Calculated properties

HSE06@PBE predicts that an atomically thin sheet of HfS2 (hafnium sulfide) has an EA of 4.70 eV. PBE0@PBE predicts that an atomically thin sheet of AsSbSTe2 has an EA of 3.77 eV. HSE06 gives an atomically thin sheet of HfSnS4 (hafnium tin sulfide) an EA of 5.99 eV. PBE predicts that an atomically thin sheet of InS (indium sulfide) (biaxial strain ε_∥ = +3%) has an EA of 4.99 eV. PBEsol predicts that a sheet of InGaSe2 (on the lattice of InGaS2) (remark: doubtful) has an EA of 3.59 eV. PBE+D4 gives an atomically thin sheet of InTe (indium telluride) (in the InSe lattice) an EA of 3.71 eV. PBE gives a sheet of VOBrI (on the lattice of NbOBrI) (remark: doubtful) an EA of 4.63 eV. PBEsol predicts that an atomically thin sheet of BiSbSe2Te has an EA of 4.76 eV. PBEsol predicts that an atomically thin sheet of SnO (tin oxide) has an EA of 2.55 eV. HSE06 predicts that an atomically thin sheet of BiCl3 (bismuth chloride) has an EA of 4.20 eV. PBE gives an atomically thin sheet of SnBr2 (tin bromide) an EA of 4.17 eV. PBEsol+D3(BJ) predicts that an atomically thin sheet of BiSb3Te6 (biaxial strain ε_∥ = +0.5%) has an EA of 4.40 eV. HSE06 gives an atomically thin sheet of AgSbBr4 an EA of 4.37 eV. revPBE gives a sheet of WSSe (remark: doubtful) an EA of 3.33 eV. optB88-vdW predicts that an atomically thin sheet of Bi2OSe2 has an EA of 4.53 eV. r2SCAN predicts that an atomically thin sheet of Ta2NiO5 (tantalum nickel oxide) has an EA of 5.38 eV. PBE predicts that a sheet of VS2 (on the lattice of WS2) has an EA of 5.89 eV. TPSS gives an atomically thin sheet of Mo3S5Se (remark: doubtful) an EA of 3.93 eV. HSE06 predicts that an atomically thin sheet of ordered As2Se1.5S1.5 (+2% uniaxial strain along the shortest lattice vector, other dimensions fixed) (remark: doubtful) has an EA of 3.36 eV. PBE predicts that an atomically thin sheet of W2MoS6 (tungsten molybdenum sulfide) has an EA of 3.89 eV. RPBE predicts that an atomically thin sheet of MoTe2 (molybdenum telluride) has an EA of 3.74 eV. r²SCAN+rVV10 gives an atomically thin sheet of ordered CrI0.5Br2.5 (remark: doubtful) an EA of 4.65 eV. PBEsol predicts that an atomically thin sheet of GeBi2Te4 (biaxial strain ε_∥ = -1%) (remark: doubtful) has an EA of 4.62 eV. HSE06 predicts that an atomically thin sheet of ZrS2 (zirconium sulfide) has an EA of 4.97 eV.